With PET-OMAD-S (machine-learned potential), we obtain for triclinic MgAlGaS2Se2 (P1, no. 1) a volume per atom of 23 A^3/atom.
Calculations on the (010) surface plane of monoclinic MgCd3Te4 (Cm, no. 8) (9.2 Å thick) with GGA-PBEsol yield a valence band maximum below the vacuum level of 5.5 eV.
With rVV10, we obtain for orthorhombic TaCoTe5 (Cmcm, no. 63) (remark: without LO-TO splitting) an ω_max(Γ) of 226 1/cm.
Calculations on orthorhombic Hf3TiC3N (Amm2, no. 38) with TPSS yield a calculated band gap of 0.0 eV.
With GGA-PBEsol, we obtain for tetragonal CeAu4ZnGa (I-4m2, no. 119) a volume per atom of 18 A^3/atom.
Calculations on the (010) surface of In5Ge (Cmmm) (8.2 Å film) with r2SCAN meta-GGA yield a surface energy per unit area of 0.3 J m⁻².
Calculations on the neutral O interstitial (O_i) in tetragonal Ir4Rh5 (I4/mmm, no. 139) (supercell size: 27 atoms) with r²SCAN+D3(BJ)-ATM yield a DOS within ~0.4 eV of EF of 1.185 states/eV per atom.
With r2SCAN meta-GGA, we obtain for rhombohedral Zr2TaMoC4 (R3m, no. 160) a unit cell dimension a of 3.228 Å, a lattice constant c of 31.39 Å, a calculated density of 8.926 g/cc, an average distance from each atom to its closest neighbor of 2.259 Å and a min. internuclear distance of 2.218 Å.
With GGA-PBEsol, we obtain for a neutral Cu vacancy (V_Cu) in tetragonal Ta2CuAl5 (P4/mmm, no. 123) (32-atom cell, chemical potentials of the pure elements) a defect formation enthalpy ΔHf of 1.7 eV.
With PET-OMat-S (machine-learned potential), we obtain for Zr6AlAs2 (P-62m) a polycrystalline shear modulus in the Voigt-Reuss-Hill approximation of 51.47 GPa, a Hill-averaged Young's modulus of 134.1 GPa, an elastic stiffness coefficient c11 of 186.5 GPa, an elastic stiffness coefficient c12 of 90.17 GPa, an elastic stiffness coefficient c13 of 82.56 GPa and an elastic stiffness coefficient c33 of 145.7 GPa.
With HISS, we obtain for the (10-10) surface plane of trigonal Ga6P5As (P31m, no. 157) (17.4 Å thick) a valence band maximum below the vacuum level of 5.9 eV.
Calculations on tetragonal SrCaSe4 (P4/nbm, no. 125) with GGA-PBEsol yield a polycrystalline shear modulus in the Voigt-Reuss-Hill approximation of 28.83 GPa, a Hill-averaged Young's modulus of 72.43 GPa, an elastic stiffness coefficient c11 of 80.79 GPa, an elastic stiffness coefficient c12 of 54.93 GPa, an elastic stiffness coefficient c13 of 24.31 GPa and an elastic stiffness coefficient c33 of 81.62 GPa.
Calculations on S substituting for Se (next to 1 Pd and 3 Rh) in Rh5PdSe8 (F222) (1 in 16) with GGA-PBEsol yield a substitution energy of -0.2 eV.
Calculations on HfTiV3Mo2 (C2/m) with r2SCAN meta-GGA yield a mean Ti–neighbor distance (14 nearest neighbors) of 2.889 Å and a mean Hf–neighbor distance (14 nearest neighbors) of 2.923 Å.
With r2SCAN meta-GGA, we obtain for the (100) surface plane of tetragonal NaMg2AlS4 (I-42m, no. 121) (9.0 Å thick) a surface energy per unit area of 0.8 J m⁻².
With HISS, we obtain for orthorhombic Be7FeCu8 (Cmmm, no. 65) (pair in the middle configuration) a DOS within ~0.4 eV of EF of 0.207 states/eV per atom, a spin polarization around the Fermi energy of -2.72 %, a total spin magnetic moment of the cell of 6.407 μB and a largest atomic spin magnetic moment of 3.317 μB.